Calculated properties

AgRhSe₂ in R3m by r²SCANh -> net magnetization 0.00 Bohr magnetons per atom
ZnAl₂SiO₆ in R3 by r²SCAN+U -> volumetric mass density 4.70 g/cm^3